Simulation summary

## In2GaAlN4 [Pm, monoclinic], neutral aluminum vacancy, 32-atom host supercell
DFT (PBE) results
average displacement of first-nearest-neighbor atoms away from the defect site: 0.331 Å
largest atomic shift in the host crystal: 0.401 Å

## tetragonal Cu2CdGeSe4, neutral antisite copper on the germanium sublattice, 32-atom host supercell
r2SCAN meta-GGA results
average displacement of first-nearest-neighbor atoms away from the defect site: -0.037 Å
largest atomic shift in the host crystal: 0.141 Å

## Mg2AlNbO6 [R3, rhombohedral], neutral aluminum vacancy, 40-atom host supercell
DFT-LDA results
average displacement of first-nearest-neighbor atoms away from the defect site: 0.234 Å
largest atomic shift in the host crystal: 0.299 Å

## MnAl2O4 spinel, neutral aluminum vacancy, 28-atom host supercell
r2SCAN meta-GGA results
average displacement of first-nearest-neighbor atoms away from the defect site: 0.247 Å
largest atomic shift in the host crystal: 0.356 Å

## InAl5N6 [Cm], neutral Al vacancy (site 1 of 5), 36-atom cell
r2SCAN meta-GGA results
average displacement of first-nearest-neighbor atoms away from the defect site: 0.281 Å
largest atomic shift in the host crystal: 0.310 Å

## Ge3Si5 [Amm2, orthorhombic], neutral silicon vacancy (site 2 of 4), 32-atom host supercell
DFT (PBEsol) results
average displacement of first-nearest-neighbor atoms away from the defect site: -0.340 Å
largest atomic shift in the host crystal: 0.419 Å

## Cd2SSe [R3m, rhombohedral], neutral cadmium vacancy (next to 3 S and 1 Se), 28-atom host supercell
DFT (PBEsol) results
average displacement of first-nearest-neighbor atoms away from the defect site: -0.101 Å
largest atomic shift in the host crystal: 0.240 Å

## Hf2S3Se [P3m1], neutral Se vacancy, 24-atom cell
PBE+D3(BJ) results
average displacement of first-nearest-neighbor atoms away from the defect site: 0.039 Å
largest atomic shift in the host crystal: 0.039 Å